Simulation summary

| Crystal | System | Theory | Remark | Result |
|---|---|---|---|---|
| non-crystalline In–Ga–Zn oxide with [In]:[Ga]:[Zn] = 3:2:1 | O atom (bonded to 3 In and 1 Ga; 2.92 Å from the defect) at an O vacancy holding one H (charge +1; as H on metal; the missing O was bonded to 2 In and 1 Ga; nearest metals In at 1.9 Å, In at 2.1 Å, Ga at 2.7 Å, Ga at 3.1 Å and Ga at 3.4 Å) | DFT (r2SCAN) | such values missed their lab check; a learned potential made the glass | ¹⁷O quadrupole coupling constant (C_Q) 3.16 MHz; quadrupolar asymmetry 0.42 |
| amorphous InGaZnO4 of low density (5.24 g/cm³) | O atom (bonded to 1 In, 1 Ga and 1 Zn; 3.37 Å from the defect) at an O vacancy holding one H (charge -1; as H on metal; the missing O was bonded to 1 In, 1 Ga and 1 Zn; nearest metals Ga at 1.5 Å, Zn at 1.7 Å, In at 2.3 Å, Zn at 3.0 Å and Zn at 3.3 Å) | HSE06 on r2SCAN geometries | such values missed their lab check; a learned potential made the glass; it may ionize in a larger cell; metals trap two of the electrons, and in HSE06 such forms are almost never as stable as charge +1 | ¹⁷O quadrupole coupling constant (C_Q) 5.04 MHz |
| non-crystalline In–Ga–Zn oxide with [In]:[Ga]:[Zn] = 1:3:2 | O atom (bonded to 2 Ga and 2 Zn; 3.80 Å from the defect) at an O vacancy with one H 2.5 Å away (charge -1; as H on metal; the missing O was bonded to 2 In, 1 Ga and 1 Zn; the metals nearest to the vacant site are In at 1.8 Å, In at 1.9 Å, Ga at 2.3 Å, Zn at 2.5 Å and Zn at 3.7 Å) | LAK on r2SCAN geometries | such values missed their lab check; a learned potential made the glass; metals trap two of the electrons, and in HSE06 such forms are almost never as stable as charge +1; the sign means little, as η is near 1 | ¹⁷O quadrupole coupling constant (C_Q) -2.70 MHz |
| a-In-Ga-O (cation ratio In:Ga = 2:1) | O atom (bonded to 3 In; 3.51 Å from the defect) at interstitial H (charge -1; as a hydroxyl; nearest metals In at 2.5 Å, Ga at 2.6 Å, In at 2.6 Å, In at 2.7 Å and In at 3.3 Å) | LAK on r2SCAN geometries | such values missed their lab check; a learned potential made the glass; metals trap two of the electrons, and in HSE06 such forms are almost never as stable as charge +1 | ¹⁷O quadrupole coupling constant (C_Q) 4.00 MHz |
| a-Ga-Zn-O (cation ratio Ga:Zn = 1:2) | O atom (bonded to 3 Ga; 2.34 Å from the defect) at an O vacancy holding two H (charge +2; as one H on metal and a hydroxyl; the missing O was bonded to 2 Ga and 1 Zn; nearest metals Ga at 1.9 Å, Ga at 1.9 Å, Ga at 2.9 Å, Zn at 3.0 Å and Zn at 3.3 Å) | HSE06 on r2SCAN geometries | such values missed their lab check; a learned potential made the glass | ¹⁷O quadrupole coupling constant (C_Q) 6.48 MHz |
| a-Ga-Zn-O (cation ratio Ga:Zn = 2:1) | O atom (bonded to 2 Ga and 1 Zn; 2.58 Å from the defect) at an O vacancy (charge +2; the missing O was bonded to 2 Ga and 2 Zn; nearest metals Ga at 2.1 Å, Ga at 2.3 Å, Zn at 2.4 Å, Zn at 2.7 Å and Ga at 3.6 Å) | DFT (r2SCAN) | such values missed their lab check; a learned potential made the glass | ¹⁷O quadrupole coupling constant (C_Q) 5.39 MHz; quadrupolar asymmetry 0.27 |
| amorphous In-Ga oxide (In:Ga = 1:5) | O atom (bonded to 1 In and 2 Ga; 3.95 Å from the defect) at an O vacancy (charge +2; the missing O was bonded to 1 In and 2 Ga; nearest metals Ga at 2.4 Å, Ga at 2.6 Å, In at 2.6 Å, In at 3.0 Å and Ga at 3.1 Å) | LAK on r2SCAN geometries | such values missed their lab check; a learned potential made the glass; includes a lasting rearrangement of the glass | ¹⁷O quadrupole coupling constant (C_Q) 1.65 MHz |
| non-crystalline In–Ga–Zn oxide with [In]:[Ga]:[Zn] = 2:3:1 | O atom (bonded to 2 In and 2 Ga at 1.88 to 2.39 Å), defect-free, quenched sample 8 | LAK on r2SCAN geometries | such values missed their lab check; a learned potential made the glass | ¹⁷O quadrupole coupling constant (C_Q) 2.80 MHz |
| amorphous In-Ga-Zn oxide (In:Ga:Zn = 2:1:3) | O atom (bonded to 1 In, 1 Ga and 1 Zn; 3.79 Å from the defect) (the higher in coupling of 2 such) at interstitial H (charge +1; as a hydroxyl; nearest metals Zn at 2.5 Å, Zn at 2.5 Å, Zn at 2.6 Å, In at 2.7 Å and In at 3.2 Å) | DFT (r2SCAN) | such values missed their lab check; a learned potential made the glass; includes a lasting rearrangement of the glass | ¹⁷O quadrupole coupling constant (C_Q) 5.05 MHz; quadrupolar asymmetry 0.52 |
| amorphous Ga₂O₃ (a-Ga₂O₃) | O atom (bonded to 3 Ga; to 4 Ga without the defect; 2.32 Å from the defect) at an O vacancy (charge 0; the missing O was bonded to 3 Ga; nearest metals Ga at 1.7 Å, Ga at 1.7 Å, Ga at 2.1 Å, Ga at 3.1 Å and Ga at 3.2 Å) | HSE06 on r2SCAN geometries | such values missed their lab check; a learned potential made the glass | ¹⁷O quadrupole coupling constant (C_Q) 4.63 MHz |
| amorphous In-Zn oxide (In:Zn = 1:2) | O atom (bonded to 4 Zn; 2.83 Å from the defect) at interstitial H (charge +1; as a hydroxyl; nearest metals Zn at 2.5 Å, In at 2.6 Å, Zn at 2.6 Å, Zn at 2.6 Å and In at 3.0 Å) | LAK on r2SCAN geometries | such values missed their lab check; a learned potential made the glass; includes a lasting rearrangement of the glass | ¹⁷O quadrupole coupling constant (C_Q) 1.70 MHz |
| a-In-Zn-O (cation ratio In:Zn = 5:1) | O atom (bonded to 3 In at 2.06 to 2.13 Å), defect-free, quenched sample 7 | r2SCAN with semicore states | such values missed their lab check; a learned potential made the glass | ¹⁷O quadrupole coupling constant (C_Q) 4.87 MHz |
| a-In-Zn-O (cation ratio In:Zn = 2:1) | O atom (bonded to 3 In and 1 Zn; 3.87 Å from the defect) at interstitial H (charge -1; as a hydroxyl; nearest metals In at 2.4 Å, In at 2.7 Å, In at 2.7 Å, In at 2.8 Å and Zn at 2.8 Å) | LAK on r2SCAN geometries | such values missed their lab check; a learned potential made the glass; the structure isn't a minimum in HSE06; it may ionize in a larger cell; metals trap two of the electrons, and in HSE06 such forms are almost never as stable as charge +1; the sign means little, as η is near 1 | ¹⁷O quadrupole coupling constant (C_Q) 0.76 MHz |
| amorphous In-Ga oxide (In:Ga = 1:2) | O atom (bonded to 2 In and 2 Ga; to 2 In and 1 Ga without the defect; 2.38 Å from the defect) at an O vacancy holding one H (charge -1; as H on metal; the missing O was bonded to 1 In and 2 Ga; nearest metals Ga at 1.5 Å, In at 1.6 Å, Ga at 2.3 Å, Ga at 3.3 Å and In at 3.4 Å) | DFT (r2SCAN) | such values missed their lab check; a learned potential made the glass; metals trap two of the electrons, and in HSE06 such forms are almost never as stable as charge +1 | ¹⁷O quadrupole coupling constant (C_Q) -2.80 MHz; quadrupolar asymmetry 0.61 |
| non-crystalline In–Ga–Zn oxide with [In]:[Ga]:[Zn] = 3:1:1 | O atom (bonded to 2 In and 2 Ga; 2.89 Å from the defect) at interstitial H (charge -1; as H on metal; nearest metals In at 1.8 Å, In at 2.2 Å, In at 2.8 Å, Ga at 3.6 Å and In at 3.6 Å) | HSE06 on r2SCAN geometries | such values missed their lab check; a learned potential made the glass; the structure isn't a minimum in HSE06; usually not the lowest form at this charge; includes a lasting rearrangement of the glass | ¹⁷O quadrupole coupling constant (C_Q) 1.80 MHz |
| amorphous In-Ga-Zn oxide (In:Ga:Zn = 4:1:1) | O atom (bonded to 4 In; 2.67 Å from the defect) at interstitial H (charge -1; as H on metal; nearest metals Zn at 1.6 Å, In at 2.4 Å, Ga at 2.9 Å, In at 3.0 Å and In at 3.0 Å) | DFT (r2SCAN) | such values missed their lab check; a learned potential made the glass; usually not the lowest form at this charge | ¹⁷O quadrupole coupling constant (C_Q) 2.34 MHz; quadrupolar asymmetry 0.72 |
| amorphous In-Zn oxide (In:Zn = 1:3) | O atom (bonded to 1 In and 3 Zn; 3.25 Å from the defect) (the higher in coupling of 2 such) at an O vacancy holding one H (charge +1; as H on metal; the missing O was bonded to 1 In and 3 Zn; nearest metals Zn at 2.0 Å, Zn at 2.1 Å, In at 2.4 Å, Zn at 2.8 Å and Zn at 3.4 Å) | DFT (r2SCAN) | such values missed their lab check; a learned potential made the glass | ¹⁷O quadrupole coupling constant (C_Q) 3.28 MHz; quadrupolar asymmetry 0.24 |
| non-crystalline In–Ga–Zn oxide with [In]:[Ga]:[Zn] = 1:2:1 | O atom (bonded to 3 Ga; 2.62 Å from the defect) at an O vacancy (charge +2; the missing O was bonded to 1 In, 1 Ga and 1 Zn; nearest metals Zn at 2.5 Å, In at 2.8 Å, Ga at 2.9 Å, Ga at 3.2 Å and Zn at 3.3 Å) | LAK on r2SCAN geometries | such values missed their lab check; a learned potential made the glass; the sign means little, as η is near 1 | ¹⁷O quadrupole coupling constant (C_Q) 5.33 MHz |
| a-In-Ga-O (cation ratio In:Ga = 3:1) | O atom (bonded to 4 In; 3.65 Å from the defect) at an O vacancy (charge +2; the missing O was bonded to 4 In; nearest metals In at 2.1 Å, In at 2.2 Å, In at 2.4 Å, In at 2.6 Å and In at 3.5 Å) | DFT (r2SCAN) | such values missed their lab check; a learned potential made the glass; the structure isn't a minimum in HSE06; the sign means little, as η is near 1 | ¹⁷O quadrupole coupling constant (C_Q) -1.86 MHz; quadrupolar asymmetry 0.92 |
| non-crystalline In–Ga–Zn oxide with [In]:[Ga]:[Zn] = 5:1:3 | O atom (bonded to 1 In and 3 Zn; 2.97 Å from the defect) at an O vacancy holding one H (charge -1; as H on metal; the missing O was bonded to 2 In, 1 Ga and 1 Zn; nearest metals Ga at 1.8 Å, In at 2.1 Å, In at 2.2 Å, Zn at 2.2 Å and In at 3.5 Å) | LAK on r2SCAN geometries | such values missed their lab check; a learned potential made the glass; it may ionize in a larger cell; metals trap two of the electrons, and in HSE06 such forms are almost never as stable as charge +1; the sign means little, as η is near 1 | ¹⁷O quadrupole coupling constant (C_Q) 2.58 MHz |
| a-Ga-Zn-O (cation ratio Ga:Zn = 1:5) | O atom (bonded to 2 Ga and 1 Zn at 1.82 to 2.05 Å), defect-free, quenched sample 4 | r2SCAN with semicore states | such values missed their lab check; a learned potential made the glass | ¹⁷O quadrupole coupling constant (C_Q) 5.31 MHz |
| amorphous In2O3 | O atom (bonded to 3 In; 3.75 Å from the defect) at an O vacancy (charge +2; the missing O was bonded to 3 In; nearest metals In at 2.2 Å, In at 2.4 Å, In at 2.6 Å, In at 3.0 Å and In at 3.4 Å) | HSE06 on r2SCAN geometries | such values missed their lab check; a learned potential made the glass | ¹⁷O quadrupole coupling constant (C_Q) 3.63 MHz |
| amorphous In-Ga-Zn oxide (In:Ga:Zn = 5:1:6) | O atom (bonded to 3 In and 1 Zn; 3.21 Å from the defect) at interstitial H (charge -1; as a hydroxyl; nearest metals Zn at 2.3 Å, In at 2.5 Å, Ga at 2.8 Å, In at 3.0 Å and Zn at 3.2 Å) | HSE06 on r2SCAN geometries | such values missed their lab check; a learned potential made the glass; it may ionize in a larger cell; metals trap two of the electrons, and in HSE06 such forms are almost never as stable as charge +1; includes a lasting rearrangement of the glass | ¹⁷O quadrupole coupling constant (C_Q) 2.51 MHz |
| a-In-Zn-O (cation ratio In:Zn = 1:1) | O atom (bonded to 2 In and 2 Zn; 2.85 Å from the defect) at an O vacancy holding one H (charge +1; as H on metal; the missing O was bonded to 1 In and 3 Zn; nearest metals Zn at 2.0 Å, In at 2.2 Å, Zn at 2.3 Å, In at 3.0 Å and Zn at 3.1 Å) | HSE06 on r2SCAN geometries | such values missed their lab check; a learned potential made the glass; includes a lasting rearrangement of the glass | ¹⁷O quadrupole coupling constant (C_Q) -1.49 MHz |